DFT results

We ran DFT (PBE) on ordered PbS0.5Se0.5 (R-3m) and found that its average volume per atom is 28.5 Å3/atom.